First-principles data

r2SCAN + Landauer transport predicts that Cl-for-Si substitution at the (110) twin boundary of MnP-structure NiSi (solute coverage 2.94 atoms/nm²) (remark: this method missed its lab check on pure metals' clean boundaries) has a specific resistance added to the clean boundary's of 0.77 fΩ m², a specific resistance of 1.94 fΩ m², a mean electron reflection probability of 54.0 % and a Landauer conductance per area of 0.2785 ×10¹⁵ S/m².
r2SCAN + Landauer transport gives the B-decorated bcc Mo Σ11(332)[1-10] symmetric tilt GB (interstitial solute, N/A = 1.07 nm⁻²) (remark: this method missed its lab check on pure metals' clean boundaries; may not be converged) a specific resistance added to the clean boundary's of -0.021 fΩ m², a specific resistance of 0.893 fΩ m², a mean electron reflection probability of 51.8 % and a Landauer conductance per area of 0.5801 ×10¹⁵ S/m².
r2SCAN + Landauer transport gives Ni at the Σ11 (113)[1-10] symmetric tilt grain boundary in fcc Rh (substituting for Rh, 8.35 solute atoms per nm²) (remark: this method missed its lab check on pure metals' clean boundaries; what a magnetic solute adds depends strongly on the functional; the functionals differ on the solute's moment; may not be converged) a specific resistance added to the clean boundary's of 0.141 fΩ m², a specific resistance of 0.335 fΩ m², a mean electron reflection probability of 44.2 % and a Landauer conductance per area of 1.317 ×10¹⁵ S/m².
PBEsol + Landauer transport gives interstitial F at the Σ7 (321)[-111] symmetric tilt grain boundary in CsCl-type NiAl (solute coverage 3.26 atoms/nm²) (remark: the same calculation in r2SCAN missed its lab check on pure metals' clean boundaries; the solute changed the boundary's structure; may not be converged) a specific resistance added to the clean boundary's of 0.23 fΩ m², a specific resistance of 0.939 fΩ m², a mean electron reflection probability of 49.7 % and a Landauer conductance per area of 0.5285 ×10¹⁵ S/m².
r2SCAN + Landauer transport predicts that interstitial O at the asymmetric 22° grain boundary (10 -9 -1 7)/(5 -11 6 7) in hcp Ru (site ranked 40 of 136 from the most stable by a learned potential, 0.84 solute atoms per nm²) (remark: this method missed its lab check on pure metals' clean boundaries) has a specific resistance added to the clean boundary's of 0.026 fΩ m², a specific resistance of 0.688 fΩ m², a mean electron reflection probability (incident from the (10 -9 -1 7) grain) of 51.7 %, a mean electron reflection probability (incident from the (5 -11 6 7) grain) of 52.8 % and a Landauer conductance per area of 0.7590 ×10¹⁵ S/m².
r2SCAN + Landauer transport predicts that H at the asymmetric 52.2° grain boundary (3 -4 0)/(2 -11 10) (Σ75) in fcc Ir (lowest arrangement found, 3.61 solute atoms per nm²) (remark: this method missed its lab check on pure metals' clean boundaries) has a specific resistance added to the clean boundary's of 0.003 fΩ m², a specific resistance of 0.590 fΩ m², a mean electron reflection probability (incident from the (3 -4 0) grain) of 54.8 %, a mean electron reflection probability (incident from the (2 -11 10) grain) of 54.1 % and a Landauer conductance per area of 0.9229 ×10¹⁵ S/m².
r2SCAN + Landauer transport predicts that RuAl (CsCl structure) Σ3 (111)[1-10] STGB containing Co substituted for Al (solute coverage 1.62 atoms/nm²) (remark: this method missed its lab check on pure metals' clean boundaries; what a magnetic solute adds depends strongly on the functional; may not be converged) has a specific resistance added to the clean boundary's of 0.35 fΩ m², a specific resistance of 1.86 fΩ m², a mean electron reflection probability of 72.1 % and a Landauer conductance per area of 0.3881 ×10¹⁵ S/m².
r2SCAN + Landauer transport predicts that interstitial O at the asymmetric 61.9° grain boundary (1 -5 5)/(-7 -1 1) (Σ17) in fluorite CoSi2 (site ranked 41 of 77 from the most stable by a learned potential, 0.99 solute atoms per nm²) (remark: this method missed its lab check on pure metals' clean boundaries; may depend on the cell's size; may not be converged) has a specific resistance added to the clean boundary's of 0.36 fΩ m², a specific resistance of 3.33 fΩ m², a mean electron reflection probability (incident from the (1 -5 5) grain) of 72.8 %, a mean electron reflection probability (incident from the (-7 -1 1) grain) of 72.5 % and a Landauer conductance per area of 0.2181 ×10¹⁵ S/m².
r2SCAN + Landauer transport predicts that Mn-decorated Σ11 (113)[1-10] STGB of FCC Cu (dopant on Cu site, 3.14 dopant atoms/nm²) (remark: this method missed its lab check on pure metals' clean boundaries; what a magnetic solute adds depends strongly on the functional; may not be converged) has a specific resistance added to the clean boundary's of 0.105 fΩ m², a specific resistance of 0.170 fΩ m², a mean electron reflection probability of 16.2 % and a Landauer conductance per area of 0.9516 ×10¹⁵ S/m².
PBEsol + Landauer transport predicts that the (101) twin boundary in C54 TiSi2 decorated with F interstitials (1.24 at./nm² of solute, a < b < c) (remark: the same calculation in r2SCAN missed its lab check on pure metals' clean boundaries; may not be converged) has a specific resistance added to the clean boundary's of 0.144 fΩ m², a specific resistance of 1.11 fΩ m², a mean electron reflection probability of 41.7 % and a Landauer conductance per area of 0.3747 ×10¹⁵ S/m².
LAK + Landauer transport predicts that interstitial B at the (112)[1-10] symmetric tilt grain boundary in C11b MoSi2 (solute coverage 2.44 atoms/nm²) (remark: the same calculation in r2SCAN missed its lab check on pure metals' clean boundaries; may not be converged; sensitive to the cell, as the crystal has few channels) has a specific resistance added to the clean boundary's of -2.2 fΩ m², a specific resistance of 14.2 fΩ m², a mean electron reflection probability of 62.3 % and a Landauer conductance per area of 0.04392 ×10¹⁵ S/m².
LAK + Landauer transport predicts that Ti substituting for Al at the (211) twin boundary in θ-CuAl2 (solute coverage 1.36 atoms/nm²) (remark: the same calculation in r2SCAN missed its lab check on pure metals' clean boundaries; may include another fault beside the boundary; may not be converged) has a specific resistance added to the clean boundary's of 0.127 fΩ m², a specific resistance of 1.07 fΩ m², a mean electron reflection probability of 50.1 % and a Landauer conductance per area of 0.4658 ×10¹⁵ S/m².
PBEsol + Landauer transport gives H at the Σ11 (113)[1-10] symmetric tilt grain boundary in fcc Al (interstitial, 1.08 solute atoms per nm²) (remark: the same calculation in r2SCAN missed its lab check on pure metals' clean boundaries; may not be converged) a specific resistance added to the clean boundary's of 0.011 fΩ m², a specific resistance of 0.301 fΩ m², a mean electron reflection probability of 31.3 % and a Landauer conductance per area of 1.041 ×10¹⁵ S/m².
PBEsol + Landauer transport predicts that Σ5 (310)[001] symmetric tilt grain boundary of Cu3Au-type Al3Sc with substitutional Cl on Sc sites (solute coverage 1.89 atoms/nm²) (remark: the same calculation in r2SCAN missed its lab check on pure metals' clean boundaries; may not be converged) has a specific resistance added to the clean boundary's of 0.3 fΩ m², a specific resistance of 2.06 fΩ m², a mean electron reflection probability of 54.5 % and a Landauer conductance per area of 0.2642 ×10¹⁵ S/m².